r2SCAN run on Hf2PtAl3 (space group R-3m), (01-12) surface, ending in half a plane of Al over Hf finished: specific surface energy = 2.12 J m⁻²
r2SCAN run on MgO, (210)-oriented surface, top layer half a layer of MgO, then MgO finished: specific surface energy = 1.89 J m⁻²; vs experiment: MgO (Fm-3m): mean surface energy 1.2 J/m² (approximate)
r2SCAN run on YCuS2 (space group P2_12_12_1), (010)-oriented surface, top layer S, then S finished: specific surface energy = 0.62 J m⁻²
r2SCAN run on YNiGe2 (space group Cmcm), (001) surface, ending in YNiGe2 over YNiGe2 finished: specific surface energy = 1.06 J m⁻²
r2SCAN run on Heusler Ni2TaAl, (110)-oriented surface, top layer Ni2TaAl, then Ni2TaAl finished: specific surface energy = 2.20 J m⁻²
r2SCAN+rVV10 run on CeYbSe3 (space group Cmcm), (011)-oriented surface, top layer Se, then Se, Se and Ce2Yb2 finished: specific surface energy = 0.65 J m⁻²
r2SCAN run on CuGaO2 (space group Pna21), (100) surface, ending in O over Ga, O and Cu finished: specific surface energy = 0.85 J m⁻²
r2SCAN+U run on orthorhombic NdFeO3, (100)-oriented surface, top layer 2 O, then Nd finished: specific surface energy = 1.32 J m⁻²
r2SCAN+U run on Sr3MnSi2O8 (space group P-3m1), (11-20)-oriented surface, top layer 2 O, then Sr3MnSi2O4 finished: specific surface energy = 0.86 J m⁻²
r2SCAN run on Zr8Co2IrCu (space group C222), (010)-oriented surface, top layer half a layer of Zr, then 2 Zr finished: specific surface energy = 1.81 J m⁻²
r2SCAN+rVV10 run on Sn2GeF8 (space group C2/m), (20-1) surface, ending in F over F and 2 F finished: specific surface energy = 0.22 J m⁻²
r2SCAN run on Ca2SeS (space group R-3m), (21-34)-oriented surface, top layer Ca2SeS, then Ca2SeS finished: specific surface energy = 0.75 J m⁻²
r2SCAN+rVV10 run on YScTe3 (space group P2_1/m), (10-1)-oriented surface, top layer Te, then Te and Sc finished: specific surface energy = 0.31 J m⁻²
r2SCAN run on Co3Si (space group P6_3/mmc), (10-11)-oriented surface, top layer 2 Co, then CoSi finished: specific surface energy = 2.24 J m⁻²
r2SCAN run on Li2Sr3 (space group P42/mnm), (100) surface, ending in Sr over Sr and 2 Li finished: specific surface energy = 0.44 J m⁻²
r2SCAN run on Cs2WO4 (space group Pnma), (101)-oriented surface, top layer O, then O finished: specific surface energy = 0.30 J m⁻²
r2SCAN run on SrCa2YS4 (space group P2/m), (100)-oriented surface, top layer half a layer of Ca, then 2 S finished: specific surface energy = 1.11 J m⁻²
r2SCAN+rVV10 run on Cs2PSe5 (space group P-1), (100)-oriented surface, top layer Se, then Cs finished: specific surface energy = 0.24 J m⁻²
r2SCAN run on Sc4SiTe3 (space group P2/c), (010) surface, ending in 2 Te over 2 Sc finished: specific surface energy = 0.63 J m⁻²
r2SCAN+rVV10 run on Bi2SeS2 (space group Immm), (101)-oriented surface, top layer Bi, then S finished: specific surface energy = 0.43 J m⁻²
r2SCAN run on W5Ge3 (space group I4/mcm), (100)-oriented surface, top layer W, then Ge finished: specific surface energy = 1.49 J m⁻²
r2SCAN run on CuPSe (space group Pnma), (010) surface, ending in CuPSe over CuPSe finished: specific surface energy = 0.41 J m⁻²
r2SCAN run on dolomite-type CaSn(BO3)2, (01-12)-oriented surface, top layer half a layer of O, then B, O, half a layer of O and CaSn finished: specific surface energy = 0.94 J m⁻²
r2SCAN run on Ca3Si8P14 (space group P2_1/c), (100)-oriented surface, top layer P, then P, P and 2 Si finished: specific surface energy = 0.74 J m⁻²
r2SCAN run on Ba3Cu2Ag4 (space group C2/m), (001)-oriented surface, top layer Ag, then Ba finished: specific surface energy = 0.53 J m⁻²
r2SCAN run on Au2InGa (space group P2_1/m), (100)-oriented surface, top layer Ga, then In finished: specific surface energy = 0.72 J m⁻²
r2SCAN run on EuGe2-type SrGe2, (01-11)-oriented surface, top layer Ge, then Sr finished: specific surface energy = 0.60 J m⁻²
r2SCAN run on ZrCrSi2 (space group Pbam), (110)-oriented surface, top layer 2 Si, then 2 Zr finished: specific surface energy = 1.76 J m⁻²
r2SCAN+rVV10 run on Ba2Zn (space group I4/mmm), (001)-oriented surface, top layer Ba, then Zn finished: specific surface energy = 0.33 J m⁻²
r2SCAN+rVV10 run on C6H3B3F9K3 (space group P-1), (010) surface, ending in F over KHF finished: specific surface energy = 0.25 J m⁻²
r2SCAN+rVV10 run on Ga2SnTe (space group I-42d), (110) surface, ending in half a plane of Ga2SnTe over Ga2SnTe and Ga2SnTe finished: specific surface energy = 0.73 J m⁻²
r2SCAN run on LaCu2Si2 (space group I4/mmm), (103)-oriented surface, top layer Cu, then Si finished: specific surface energy = 1.24 J m⁻²